Simulation summary

Compound, Case, Theory, Remark, "Log10 of the reaction probability per collision from the gas (300 °C, if the layer doesn't block it)"
the reaction HCOOH* → HCO* + OH* on Ru(0001) precovered with 2.9 PF3 per nm², 1.02 nm² cell, harmonic transition-state theory on RPBE//rev-vdW-DF2, any barrier to entering the layer is left out, -9.7